When Sc5TaIr6 [Immm] is calculated with r²SCAN, the ε$_{1}$ at 633 nm is -1.9 and the imaginary part of the dielectric function at 633 nm is 17. We ran r²SCAN on Ba2Pd2Al3 [C2/m] and found that its ε$_{1}$ at 633 nm is -3.5 and its imaginary part of the dielectric function at 633 nm is 12. When MoCr$_{4}$Ru [F-43m] is calculated with r²SCAN, the ε$_{1}$ at 633 nm is -12 and the imaginary part of the dielectric function at 633 nm is 45. We ran r2SCAN+rVV10 on Sr$_{2}$In$_{2}$Bi$_{2}$P [C2/m] and found that its ε$_{1}$ at 633 nm is 1.0 and its imaginary part of the dielectric function at 633 nm is 12. We ran r²SCAN on SrPdAl$_{5}$ [P4/mmm] and found that its ε$_{1}$ at 633 nm is -3.7 and its imaginary part of the dielectric function at 633 nm is 31. When T2 phase W$_{5}$SiB$_{2}$ is calculated with r²SCAN, the ε$_{1}$ at 633 nm is -13 and the imaginary part of the dielectric function at 633 nm is 19. When Zr3Ru [Cmcm] is calculated with r²SCAN, the ε$_{1}$ at 633 nm is 0.78 and the imaginary part of the dielectric function at 633 nm is 23. We ran r²SCAN on Nb$_{8}$W$_{2}$Mo [C2/m] and found that its ε$_{1}$ at 633 nm is -4.1 and its imaginary part of the dielectric function at 633 nm is 25. When Ca$_{4}$In$_{3}$Ge [P4/mmm] is calculated with r²SCAN, the ε$_{1}$ at 633 nm is -11 and the imaginary part of the dielectric function at 633 nm is 10. When PdAl$_{2}$ [Pnma] is calculated with r²SCAN, the ε$_{1}$ at 633 nm is 5.2 and the imaginary part of the dielectric function at 633 nm is 27. When Cu2Si [I41/amd] is calculated with r²SCAN, the ε$_{1}$ at 633 nm is -14 and the imaginary part of the dielectric function at 633 nm is 19. When Sc$_{3}$ZnAl$_{3}$Si$_{2}$ [P-62m] is calculated with r²SCAN, the ε$_{1}$ at 633 nm is 7.5 and the imaginary part of the dielectric function at 633 nm is 23. We ran r2SCAN+rVV10 on AgTeSe$_{2}$ [P4/mmm] and found that its ε$_{1}$ at 633 nm is -22 and its imaginary part of the dielectric function at 633 nm is 7.4. When Rh$_{2}$NbGa [I4/mmm] is calculated with r²SCAN, the ε$_{1}$ at 633 nm is 15 and the imaginary part of the dielectric function at 633 nm is 24. When NbRh5Zn4 [P4/mmm] is calculated with r²SCAN, the ε$_{1}$ at 633 nm is 1.2 and the imaginary part of the dielectric function at 633 nm is 20. When Y$_{2}$Rh$_{5}$InSi$_{2}$ [P4/mbm] is calculated with r²SCAN, the ε$_{1}$ at 633 nm is -0.38 and the imaginary part of the dielectric function at 633 nm is 18. When Mg$_{3}$Ni$_{4}$Ge$_{4}$ [Immm] is calculated with r²SCAN, the ε$_{1}$ at 633 nm is -0.14 and the imaginary part of the dielectric function at 633 nm is 19. When ErRuSi [Pnma] is calculated with r²SCAN, the ε$_{1}$ at 633 nm is 4.2 and the imaginary part of the dielectric function at 633 nm is 18. We ran r²SCAN on Zr$_{2}$ZnSi [Amm2] and found that its ε$_{1}$ at 633 nm is 2.7 and its imaginary part of the dielectric function at 633 nm is 17. We ran r²SCAN on Ca$_{3}$AuIn$_{3}$Sn$_{2}$ [P-62m] and found that its ε$_{1}$ at 633 nm is -3.3 and its imaginary part of the dielectric function at 633 nm is 32. We ran r²SCAN on LaRhPdGa$_{2}$ [P4/nmm] and found that its ε$_{1}$ at 633 nm is -5.4 and its imaginary part of the dielectric function at 633 nm is 18. We ran r²SCAN on ReTcO6 [Fm-3m] and found that its ε$_{1}$ at 633 nm is 0.35 and its imaginary part of the dielectric function at 633 nm is 0.72. We ran r²SCAN on V$_{6}$WMo$_{5}$ [Immm] and found that its ε$_{1}$ at 633 nm is -0.50 and its imaginary part of the dielectric function at 633 nm is 27. We ran r²SCAN on Ba$_{2}$CuAu [Pmc2$_{1}$] and found that its ε$_{1}$ at 633 nm is -5.8 and its imaginary part of the dielectric function at 633 nm is 12.